diamond (C), Hf substitutional / HSE06 / most positive stable charge state: 1 e / lowest stable net charge: -1 e
rutile TiO2 with 1 Be for Ti and 2 Sb for Ti in 8 formula units, lowest arrangement found, stress-free, space group P1, the ideal rutile cell's axes a ≤ b, single domain at 0 K and fixed strain / LDA (remark: the same calculation in r2SCAN+rVV10 missed its lab check; the rutile cell is partly reconstructed; the cell is polar, so this may be a frozen ferroelectric's response; undoped rutile TiO2 comes out much too soft) / smallest principal value of the zero-frequency dielectric tensor: 22.8 / principal static dielectric constant ε_2 (ε_1 ≤ ε_2 ≤ ε_3): 35.5 / largest eigenvalue of the static dielectric tensor: 47.0
one Zn interstitial in organosilicate glass (SiCOH) with one CH3 per Si, charge 0, mean over cells' lowest sites / r2SCAN (remark: not checked against measurements; the glass is a bond-switching model) / formation energy in the Zn-rich limit (bulk Zn reference): 1.40 eV / solution energy relative to a free zinc atom: -0.07 eV
amorphous InGaZnO_x (In/Ga/Zn molar ratio 3/1/2), 36 In atoms, defect-free, quenched sample 1 / LAK on r2SCAN geometries (remark: such values missed their lab check, which had only other elements; a learned potential made the glass) / mean absolute ¹¹⁵In quadrupolar coupling constant C_Q over all sites: 213 MHz / mean absolute ¹¹⁵In quadrupolar coupling constant C_Q over the 19 sites coordinated by 5 O atoms: 222 MHz / mean absolute ¹¹⁵In quadrupolar coupling constant C_Q over the 15 sites coordinated by 6 O atoms: 194 MHz
an adatom of F on free-standing monolayer 1T-HfSe2 / HSE06 (remark: depends on the cell's size; not checked against measurements) / binding energy of the free neutral atom to the sheet (positive if bound): 2.60 eV
CH2CHC* decomposition to CHCHC* + H* over Mo/N-terminated β-Mo2N(001) / harmonic transition-state theory on optB88-vdW//rev-vdW-DF2 (remark: the same calculation in rev-vdW-DF2 missed its lab check on barriers; the program warned about an electronic state) / log10 of the forward rate constant in s⁻¹ at 200 °C: -2.0 / log10 of the forward rate constant in s⁻¹ at 300 °C: 0.7 / log10 of the forward rate constant in s⁻¹ at 400 °C: 2.6
Zn adatom on free-standing single-layer 1H-MoS2 with a 21.8° tilt boundary of 5- and 7-fold rings containing S-S bonds, where it lands / r2SCAN+rVV10 (remark: this method missed its lab check) / magnitude of z relative to the sheet midplane: 3.91 Å
the Hf vacancy on Hf/Si-terminated FeB-type HfSi(110), ideal cut / RPBE (remark: the same calculation in r2SCAN missed its lab check on pure metals' adatoms; another, rearranged cut of this plane is lower; this ideal face wouldn't be stable in equilibrium) / migration barrier parallel to [001]: 3.51 eV
zinc-blende GaP [F-43m], phosphorus–gallium divacancy, charge -3, spin 1/2, about Cs symmetry, nucleus: P with 4 Ga at 2.34 to 2.42 Å, 5.77 Å from the atom with the most spin, mean of 2 alike / HSE06 (remark: the isotropic part lacks core polarization) / weakest principal phosphorus-31 hyperfine coupling: 113 MHz / median-magnitude eigenvalue of A(³¹P): 115 MHz / largest-magnitude principal value of the ³¹P hyperfine tensor: 144 MHz
CH3C(C)CH* → CH3C(C)C* + H* on Ru(0001) / rev-vdW-DF2 (remark: this method missed its lab check) / activation energy from the adsorbed reactant: 0.63 eV
the reaction MoOF3* → MoF3* + O* on Mo(110) / rev-vdW-DF2 (remark: this method puts whole depositions too far uphill) / reaction energy E_rxn, non-interacting separate adsorbates: -0.43 eV
Ge-substituted rutile TiO2 (1 Ge_Ti per 8-f.u. cell), (110) film at -2% biaxial strain, space group C2/m, the ideal rutile cell's axes a ≤ b, single domain at 0 K and fixed strain / LDA (remark: the same calculation in r2SCAN+rVV10 missed its lab check; for one orientation of the dopants; undoped rutile TiO2 comes out much too soft) / smallest principal value of the zero-frequency dielectric tensor: 43.9 / principal static dielectric constant ε_2 (ε_1 ≤ ε_2 ≤ ε_3): 60.9 / largest eigenvalue of the static dielectric tensor: 71.8
amorphous InGaZnO4 with a low mass density of 4.75 g cm⁻³, O atom (bonded to 2 In and 2 Zn; 3.79 Å from the defect) at an O vacancy holding two H (charge +2; as one H on metal and a hydroxyl; the missing O was bonded to 2 In, 1 Ga and 1 Zn; nearest metals Zn at 2.0 Å, Ga at 2.1 Å, In at 2.6 Å, In at 2.7 Å and Ga at 3.3 Å) / LAK on r2SCAN geometries (remark: such values missed their lab check; a learned potential made the glass) / ¹⁷O NMR quadrupolar coupling parameter C_Q: 2.41 MHz
gas-phase reaction HfCp2I2 → HfCp2I + I / r2SCAN-D4//PBE0-D3(BJ) (remark: not checked against measurements) / bond-breaking enthalpy at 298 K: 292.2 kJ mol⁻¹
free-standing (010) slab of monoclinic (P21/c) ZrO2 with 6 cation layers, 1×2 cell, bare / one-shot HSE06 on r2SCAN+rVV10 orbitals and geometries (remark: this method missed its lab check; the k-mesh can miss a band edge) / IE from the bulk valence band edge (two-face mean): 8.82 eV
V_O near the a-SiO2/a-InGaZnO4 interface, 1.2 Å into the amorphous InGaZnO4 from interface 2, at a site bonded to 3 In / HSE06 (remark: one site in one model; the glass itself may hold the carrier; includes a wider rearrangement of the stack; not converged with the cell's size; a lower structure may be missing; this method missed its lab check; includes rebonding) / mass-weighted atomic displacement on charge capture or emission, ΔQ (+2/0): 25.3 amu^½ Å